First-principles data

formula  symmetry  method  dE_g/dT near 300 K (fixed lattice, r2SCAN phonons) [meV/K]
Ba3PO2N2H  C2/c, No. 15  DFT (r2SCAN)  -0.865